Computed values

Formula, Space group, Method, Remark, Mixing energy relative to ZrPdAg and ZrPdLi in the I4mm structure [meV/atom]
orthorhombic Zr₄Pd₄LiAg₃, Imm2, r2SCAN+SOC, doubtful: it includes the strain energy of another functional's geometry, -10.16